Calculations on a Zn atom (neighbours O at 1.94, 1.98 and 1.98 Å; H at 1.62 Å; nearest metal Zn at 2.78 Å; 1.62 Å from the defect) at an O vacancy holding one H (charge -1; as H on metal; the missing O was bonded to 1 Ga and 3 Zn; nearest metals Zn at 1.7 Å, Ga at 1.8 Å, Zn at 2.1 Å, Zn at 2.1 Å and Ga at 3.4 Å) in a-InGaZnO (In:Ga:Zn = 1:3:6) with r²SCAN (remark: such values missed their lab check; a learned potential made the glass; it may ionize in a larger cell; metals trap two of the electrons, and in HSE06 such forms are almost never as stable as charge +1) yield a quadrupole coupling C_Q of ⁶⁷Zn of 13.3 MHz and a field-gradient asymmetry η of 0.34.
Calculations on a Zn atom (bonded to 4 O; 2.77 Å from the defect) at interstitial H (charge +1; as a hydroxyl; nearest metals Ga at 2.4 Å, Zn at 2.5 Å, Zn at 2.6 Å, Zn at 2.8 Å and Ga at 2.9 Å) in amorphous Ga-Zn-O with Ga:Zn = 1:2 with r²SCAN (remark: such values missed their lab check; a learned potential made the glass; includes a lasting rearrangement of the glass) yield a quadrupole coupling C_Q of ⁶⁷Zn of 27.9 MHz and a field-gradient asymmetry η of 0.59.
Calculations on a Zn atom (bonded to 4 O and 1 H; to 4 O without the defect; 2.17 Å from the defect) at an O vacancy with one H 2.4 Å away (charge -1; as H on metal; the missing O was bonded to 1 In and 2 Zn; the metals nearest to the vacant site are Zn at 1.5 Å, Zn at 1.6 Å, In at 2.4 Å, Zn at 2.8 Å and Zn at 2.9 Å) in amorphous In-Ga-Zn oxide (In:Ga:Zn = 5:1:6) with HSE06 on r2SCAN geometries (remark: such values missed their lab check; a learned potential made the glass; it may ionize in a larger cell; metals trap two of the electrons, and in HSE06 such forms are almost never as stable as charge +1) yield a quadrupole coupling C_Q of ⁶⁷Zn of 20.1 MHz.
Calculations on a Zn atom (bonded to 4 O; 2.75 Å from the defect) at an O vacancy (charge +2; the missing O was bonded to 1 In and 3 Zn; nearest metals Zn at 2.4 Å, Zn at 2.5 Å, Zn at 2.7 Å, Zn at 3.1 Å and In at 3.1 Å) in amorphous In-Zn-O with In:Zn = 1:5 with LAK on r2SCAN geometries (remark: such values missed their lab check; a learned potential made the glass; includes a lasting rearrangement of the glass; the sign means little, as η is near 1) yield a quadrupole coupling C_Q of ⁶⁷Zn of -31.9 MHz.